compound  case  functional  remark  result
bare Rh(111)  reaction Ru(tmm)(CO)3 → C7H5O3Ru* + H* (by C-H scission; Ru(tmm)(CO)3 = tricarbonyl(trimethylenemethane)ruthenium) at a full inhibitor layer of (dimethylamino)trimethylsilane (bound by SiMe3(NMe2) → SiC5H14N* + ½ H2; 2.0 per nm²), 0.99 nm² cell, gas at 10 Pa  transition-state theory on optB88-vdW//r²SCAN+rVV10  not checked against measurements; its electronic state is in doubt; r2SCAN+rVV10's magnetism here may be an artefact; with estimated vibrations  Arrhenius Ea of the reaction from the adsorbed state at 250 °C 1.08 eV; log10 of the rate constant from the adsorbed state in s⁻¹ at 250 °C 1.0; log10 of the reverse rate constant in s⁻¹ at 250 °C 7.9; log10 of the reactive uptake coefficient at 250 °C -8.8
clean Mo(110)  reaction MoO2Cl2 → MoO2Cl* + Cl* at a full inhibitor layer of butyltrihydroxysilane (bound by Si(nBu)(OH)3 → SiC4H11O3* + ½ H2; 5.2 per nm²), surface cell area 1.54 nm²  r²SCAN+rVV10  not checked against measurements; the inhibitors move aside, over an unknown barrier; the reference layer relaxed to a lower form; the top may be a constrained point on the way into the layer  TS energy relative to separated reactants 1.38 eV
bare Ru(0001)  dicobalt hexacarbonyl tert-butylacetylene adsorbed on a full inhibitor layer of (dimethylamino)trimethylsilane (bound by SiMe3(NMe2) → SiC5H14N* + ½ H2; 1.9 per nm²), less one molecule per cell,, 1.57 nm² cell, gas at 10 Pa  transition-state theory on r²SCAN+rVV10  not checked against measurements; with estimated vibrations  log10(equilibrium coverage) of the molecularly adsorbed species at 250 °C, as a fraction of sites and with reactions neglected 0.0
a-Si3N4 with an areal density of 4.3 per nm² for NH2 and 4.3 per nm² for NH  reaction N-H* + Ru(EtCp)2 → N-Ru(EtCp)* + EtCpH (Ru(EtCp)2 = bis(ethylcyclopentadienyl)ruthenium) at a full inhibitor layer of phenol (bound by phenol → C6H5O* + H*; 1.7 per nm²), surface cell area 1.16 nm²  HSE06-D3(BJ)//r²SCAN+rVV10  not checked against measurements; its edge-sharing tetrahedra may be unusually reactive; one patch of a glass that a learned potential made; the slab has a lower form  TS energy relative to separated reactants 1.79 eV; ΔE‡ (from the adsorbed state) 3.00 eV; transition-state energy difference between the inhibited and uninhibited surfaces (inhibited − uninhibited, each at its best site) 0.12 eV; ΔEr for forming the adsorbed products from the non-interacting reactants 1.04 eV; reaction energy including product desorption, relative to the separated reactants 1.81 eV
bare Cu(111)  reaction RuO4 → RuO4* (between the inhibitors) at a full inhibitor layer of thiophene (bound by thiophene → C4H3S* + ½ H2; 4.7 per nm²), 1.48 nm² cell, gas at 10 Pa  transition-state theory on r²SCAN+rVV10  not checked against measurements; from a constrained structure, not a true saddle; the adsorbed precursor is ionized, so this holds only at about one per cell; the inhibitors move aside, over an unknown barrier; the top may be a constrained point on the way into the layer; with estimated vibrations  log₁₀ of the net reaction rate per surface site (s⁻¹) at 150 °C, side reactions ignored 4.3; log₁₀ of the net reaction rate per surface site (s⁻¹) at 250 °C, side reactions ignored 4.2; log₁₀ of the net reaction rate per surface site (s⁻¹) at 350 °C, side reactions ignored 4.2
amorphous HfO2 with 6.7 OH per nm²  HfCl4 adsorbed on a full inhibitor layer of imidazole (bound by imidazole + OH* → C3H3N2* + H2O; 3.3 per nm²), 1.19 nm² cell  optB88-vdW//r²SCAN+rVV10  not checked against measurements; one patch of a glass that a learned potential made  molecular adsorption energy (negative if bound) -2.21 eV
wurtzite CoO(0001) with 5.7 bridging OH per nm² (a model of native cobalt oxide)  tricarbonyl(trimethylenemethane)ruthenium adsorbed on a full inhibitor layer of aniline (bound by aniline + OH* → C6H6N* + H2O; 3.6 per nm²), surface cell area 1.40 nm²  optB88-vdW//r²SCAN+rVV10  not checked against measurements; this method nearly closes the oxide's gap  molecular adsorption energy (negative if bound) -0.82 eV
bare a-Al2O3  reaction Ru(tmm)(CO)3 → Ru(tmm)(CO)2* + CO (Ru(tmm)(CO)3 = tricarbonyl(trimethylenemethane)ruthenium), surface cell area 1.11 nm²  ωB97M-V//r²SCAN+rVV10  r2SCAN+rVV10 missed its lab check on barriers; one patch of a glass that a learned potential made; the adsorbed molecule has a nearly broken bond  ΔE‡ (from the adsorbed state) 1.19 eV
amorphous SiO2 with 4.1 OH per nm²  reaction O-H* + Ir(MeCp)(chd) → O-Ir(chd)* + MeCpH (Ir(MeCp)(chd) = (1,3-cyclohexadiene)(methylcyclopentadienyl)iridium), 1.45 nm² cell  rev-vdW-DF2//r²SCAN+rVV10  r2SCAN+rVV10 missed its lab check on barriers; a lower path may exist; one patch of a glass that a learned potential made; the slab has a lower form  ΔE‡ (from the adsorbed state) 1.78 eV; TS energy relative to separated reactants 0.77 eV
Si(100)-(2×1) with two Cl per dimer, one on each dimer atom  (1-ethyl-1,4-cyclohexadiene)(ethylbenzene)ruthenium adsorbed, surface cell area 1.18 nm²  r²SCAN+rVV10  an electron probably moves on adsorption; crowded by its periodic images  adsorption-induced dipole moment per cell, positive if its positive end points away from the surface 0.51 e Å; ZPE correction to E_ads 0.02 eV; adsorption entropy from harmonic vibrational frequencies at 250 °C and 1 bar -194 J/(mol K)
clean TiN(100)  reaction [C2H5S]* + Mo(CO)6 → [C2H5S]Mo(CO)5* + CO at a full inhibitor layer of ethanethiol (bound by EtSH → C2H5S* + ½ H2; 5.0 per nm²), surface cell area 1.78 nm²  r²SCAN+rVV10  an unconfirmed saddle; other bonds change too  reacting Mo-S distance at the transition state 3.04 Å; reacting Mo-C distance at the transition state 2.71 Å
clean W(110)  reaction [C4H9S]* + Hf(OiPr)4 → OiPr* + [C4H9S]Hf(OiPr)3 (Hf(OiPr)4 = tetraisopropoxohafnium) at a full inhibitor layer of butanethiol (bound by BuSH → C4H9S* + ½ H2; 6.1 per nm²), surface cell area 1.48 nm²  optB88-vdW//r²SCAN+rVV10  not checked against measurements; a surface atom is drawn up, over an unknown barrier; an inhibitor lifts off the surface, over an unknown barrier; from a constrained structure, not a true saddle  TS energy relative to separated reactants 8.63 eV; ΔE‡ (from the adsorbed state) 9.64 eV
OH-terminated amorphous TiO2 (4.1 OH nm⁻²)  reaction Mo(C6H6)2 → Mo(C6H6)* + C6H6, at a gas pressure of 10 Pa, in a 1.46 nm² simulation cell  transition-state theory on HSE06-D3(BJ)//r²SCAN+rVV10  r2SCAN+rVV10 missed its lab check on sticking probabilities; a lower path may exist; a spin crossing wasn't calculated; its electronic state is in doubt; one patch of a glass that a learned potential made; the saddle covers only part of the step; the saddle may be that of another motion  log10 of the reverse rate constant in s⁻¹ at 250 °C 9.0
hydroxylated rutile SnO2(110), with 4.7 terminal OH and 4.7 bridging OH per nm²  reaction O-H* + HfCl4 → O-HfCl3* + HCl, 1.29 nm² cell, gas at 10 Pa  transition-state theory on HSE06-D3(BJ)//r²SCAN+rVV10  r2SCAN+rVV10 missed its lab check on sticking probabilities; sensitive to the slab's thickness  log₁₀ of the net reaction rate per surface site (s⁻¹) at 150 °C, side reactions ignored 2.5; log₁₀ of the net reaction rate per surface site (s⁻¹) at 250 °C, side reactions ignored 3.9; log₁₀ of the net reaction rate per surface site (s⁻¹) at 350 °C, side reactions ignored 4.1; log₁₀ of the net reaction rate per surface site (s⁻¹) at 450 °C, side reactions ignored 4.0
clean Ta(110)  inhibitor layer of butanethiol (bound by BuSH → C4H9S* + ½ H2), surface cell area 1.23 nm²  r²SCAN+rVV10  this method missed its lab check on layers' densities and losses  saturation packing density, limited by available sites or by a loss of over 2.0 eV in energy gain relative to the first molecule 5.7 molecules per nm²
amorphous MoO3 with 4.1 OH per nm² (a model of molybdenum's native oxide), carrying the product of Ru(cymene)(chd) → Ru(cymene)* + chd  H2 adsorbed, surface cell area 1.46 nm²  rev-vdW-DF2//r²SCAN+rVV10  not checked against measurements; includes a rearrangement of the surface; one patch of a glass that a learned potential made; the precursor's own reaction is doubtful  molecular adsorption energy (negative if bound) -0.26 eV
amorphous WO3 with 4.1 × 10¹⁴ OH/cm² (model of W native oxide)  tetrakis(dimethylamido)hafnium adsorbed on a full inhibitor layer of 3-hexyne (bound by hexyne + H* → C6H11*; 2.7 per nm²), less one molecule per cell,, at a gas pressure of 10 Pa, in a 1.46 nm² simulation cell  transition-state theory on r²SCAN+rVV10  not checked against measurements; one patch of a glass that a learned potential made; with estimated vibrations  log10(equilibrium coverage) of the molecularly adsorbed species at 250 °C, as a fraction of sites and with reactions neglected -6.8